Computed values

We ran GGA-PBEsol on an iron-for-cobalt substitution (site 1 of 4) in CoPd (P3m1) (25% Fe) and found that its density of electronic states g(E) within roughly 0.4 eV on either side of the Fermi level is 0.969 states/eV per atom, its spin polarization P close to the Fermi level is -60.30 %, its net spin magnetization integrated over the cell is 9.505 μ_B and its largest on-site spin moment is 2.826 μ_B.
When Al substituting for Si (next to 4 Pd and 2 Pt) in PtPdSi2 (P4mm) (1 in 16) is calculated with GGA-PBEsol, the density of electronic states g(E) within roughly 0.4 eV on either side of the Fermi level is 0.189 states/eV per atom.
When a neutral missing germanium atom in Cu2Sb-type manganese aluminum germanide (24-atom cell) is calculated with GGA-PBEsol, the density of electronic states g(E) within roughly 0.4 eV on either side of the Fermi level is 0.482 states/eV per atom, the spin polarization P close to the Fermi level is -23.42 %, the net spin magnetization integrated over the cell is 15.82 μ_B and the largest on-site spin moment is 2.005 μ_B.
We ran LDA on a neutral Ge vacancy (site 2 of 7) in Sn3Ge7 (Cm) (30-atom cell) and found that its density of electronic states g(E) within roughly 0.4 eV on either side of the Fermi level is 0.246 states/eV per atom.
When PtIn2 (Fm-3m) is calculated with SCAN, the density of electronic states g(E) within roughly 0.4 eV on either side of the Fermi level is 0.412 states/eV per atom.
We ran WC on HfCoNiSi2 (C2/m) and found that its density of electronic states g(E) within roughly 0.4 eV on either side of the Fermi level is 0.638 states/eV per atom.
When NbWSe3Te (P3m1) is calculated with RPBE (remark: doubtful), the density of electronic states g(E) within roughly 0.4 eV on either side of the Fermi level is 0.467 states/eV per atom.
We ran GGA-PBE on Ti3Sb (Pm-3n) and found that its density of electronic states g(E) within roughly 0.4 eV on either side of the Fermi level is 1.524 states/eV per atom.
We ran r²SCAN on a neutral H interstitial in ZrTa2C3 (P-3m1) (36-atom cell) and found that its density of electronic states g(E) within roughly 0.4 eV on either side of the Fermi level is 0.264 states/eV per atom.
We ran vdW-DF-cx on an aluminum-for-silicon substitution (site 1 of 8) in Sn3Si4 (R3m) (4.17% Al) and found that its density of electronic states g(E) within roughly 0.4 eV on either side of the Fermi level is 0.178 states/eV per atom.
When A15 Mo3Al (Pm-3n) is calculated with revPBE, the density of electronic states g(E) within roughly 0.4 eV on either side of the Fermi level is 0.446 states/eV per atom.
When a bismuth-for-silicon substitution in MnCoAlSi (F-43m) (1 in 8) is calculated with r²SCAN (remark: doubtful), the density of electronic states g(E) within roughly 0.4 eV on either side of the Fermi level is 0.528 states/eV per atom.
When ThCoAu (P63/mmc) is calculated with r²SCAN, the density of electronic states g(E) within roughly 0.4 eV on either side of the Fermi level is 0.946 states/eV per atom, the spin polarization P close to the Fermi level is -29.91 % and the largest on-site spin moment is 1.557 μ_B.
When S substituting for N (next to 2 Hf, 1 Ti and 3 Zr) in HfZr2TiN4 (P2/m) (6.25% S) is calculated with optB86b-vdW, the density of electronic states g(E) within roughly 0.4 eV on either side of the Fermi level is 0.382 states/eV per atom.
When Nb6InPb (Pm-3) is calculated with WC, the density of electronic states g(E) within roughly 0.4 eV on either side of the Fermi level is 1.288 states/eV per atom.
We ran LDA on ordered Ta0.8Nb0.2C (I4/mmm) and found that its density of electronic states g(E) within roughly 0.4 eV on either side of the Fermi level is 0.331 states/eV per atom.